DFT results

Sc3Zr [P-6m2, #187], substitutional hafnium on the zirconium site (Hf_{Zr}), 1 in 9 / DFT-LDA / D(E) averaged from about 0.4 eV below to about 0.4 eV above E_F 1.645 states/eV per atom
TiCoSi [P4/nmm, #129], neutral antisite silicon on the cobalt sublattice (Si_{Co}), 24-atom cell / MN12-L / D(E) averaged from about 0.4 eV below to about 0.4 eV above E_F 0.549 states/eV per atom
Ta2Pt9Al [P4/mmm], Nb substituting for Ta, 1 in 4 / OFR2 / D(E) averaged from about 0.4 eV below to about 0.4 eV above E_F 0.649 states/eV per atom
InAl2 [P-3m1], Cd substituting for Al, 1 in 18 / DFT-LDA / D(E) averaged from about 0.4 eV below to about 0.4 eV above E_F 0.412 states/eV per atom
Ca5TaN4F2 [Amm2, #38], neutral nitrogen vacancy defect (Vac_{N}) (5-fold site), 36-atom cell / HSE (remark: doubtful: a missing or small moment may come from starting with too little spin, or none) / D(E) averaged from about 0.4 eV below to about 0.4 eV above E_F 0.134 states/eV per atom
Y6BS5 [C2/m], neutral S vacancy (site 2 of 3), 36-atom cell / HSE03 / D(E) averaged from about 0.4 eV below to about 0.4 eV above E_F 0.306 states/eV per atom
Sr2InSn [Fm-3m, #225], neutral antisite indium on the tin sublattice (In_{Sn}), 32-atom cell / HSE / D(E) averaged from about 0.4 eV below to about 0.4 eV above E_F 0.503 states/eV per atom
TiMoPd6 [Pmm2], neutral Mo-on-Ti antisite, 32-atom cell / HSEsol / D(E) averaged from about 0.4 eV below to about 0.4 eV above E_F 0.511 states/eV per atom
TaNb2WS8 [Pmm2, #25], substitutional antimony on the sulfur site (Sb_{S}) (next to 1 Nb and 2 Ta), 1 in 16 / rVV10 / D(E) averaged from about 0.4 eV below to about 0.4 eV above E_F 0.566 states/eV per atom
Pd12AuIn3 [P4/mmm, #123] / DFT-LDA / D(E) averaged from about 0.4 eV below to about 0.4 eV above E_F 0.834 states/eV per atom
L10 NbIr, substitutional cadmium on the niobium site (Cd_{Nb}), 1 in 16 / r²SCAN+SOC / D(E) averaged from about 0.4 eV below to about 0.4 eV above E_F 0.805 states/eV per atom
Sn8Ge4PbSi3 [Pm, #6] / GGA-PBEsol / D(E) averaged from about 0.4 eV below to about 0.4 eV above E_F 0.140 states/eV per atom / mixing energy relative to Sn2GeSi and Sn2GePb in the R-3m structure -4.402 meV atom⁻¹